Simulation summary

Within hybrid DFT (HSE06), Ru<sub>Co</sub> (4-fold site) in orthorhombic Co<sub>5</sub>B<sub>2</sub>P (space group Fmmm) (sublattice concentration 1/20) is found to have a D(E) averaged from about 0.4 eV below to about 0.4 eV above E<sub>F</sub> of 0.193 states/eV per atom, a spin polarisation near the Fermi level of 15.96 % and a largest atomic spin magnetic moment of 1.666 μB. In<sub>Rh</sub><sup>×</sup> in tetragonal MgRh<sub>2</sub>In (space group P4/mmm) (supercell of 32 atoms) was studied in hybrid DFT (HSE06), where its D(E) averaged from about 0.4 eV below to about 0.4 eV above E<sub>F</sub> equals 0.192 states/eV per atom. Within DFT (r2SCAN), Zn<sub>Pd</sub> (site 2 of 7) in orthorhombic Pt<sub>3</sub>Pd<sub>13</sub> (space group Amm2) (sublattice concentration 1/26) is found to have a D(E) averaged from about 0.4 eV below to about 0.4 eV above E<sub>F</sub> of 1.473 states/eV per atom. Within r2SCAN+rVV10, triclinic Ge<sub>2</sub>SbSe<sub>3</sub> (space group P-1) is found to have a D(E) averaged from about 0.4 eV below to about 0.4 eV above E<sub>F</sub> of 0.217 states/eV per atom. Within DFT (r2SCAN), Ti3HfCN3 (space group Amm2) is found to have a D(E) averaged from about 0.4 eV below to about 0.4 eV above E<sub>F</sub> of 0.360 states/eV per atom. Within hybrid DFT (HSE06), Pb<sub>Mg</sub> (6-fold site) in hexagonal SrMg<sub>5</sub> (space group P6/mmm) (doped with 3.33% lead) is found to have a D(E) averaged from about 0.4 eV below to about 0.4 eV above E<sub>F</sub> of 0.472 states/eV per atom. Within DFT-PBEsol, Ga<sub>Pt</sub> (next to 4 Pd and 8 Pt) in tetragonal MoPt<sub>6</sub>Pd (space group P4/mmm) (sublattice concentration 1/24) is found to have a D(E) averaged from about 0.4 eV below to about 0.4 eV above E<sub>F</sub> of 0.909 states/eV per atom. rhombohedral Sr<sub>7</sub>CaRu<sub>4</sub>Ga<sub>4</sub> (space group R3m) was studied in DFT-PBEsol, where its D(E) averaged from about 0.4 eV below to about 0.4 eV above E<sub>F</sub> equals 0.690 states/eV per atom and its energy relative to the composition-weighted average of Sr<sub>2</sub>RuGa and Ca<sub>2</sub>RuGa in their R3m forms equals 0.689 meV/atom.